Calculated properties

bilayer of ZrSSe (Se-Zr-S from the bottom) on HfSe2 in AbC AcB stacking, sites lettered from the bottom, anions in capitals, strained to a common lattice
functional: rev-vdW-DF2
remark: not checked against measurements
energy of the valence band top measured from the vacuum level above: -5.554 eV
E_CBM − E_vac (top side): -5.322 eV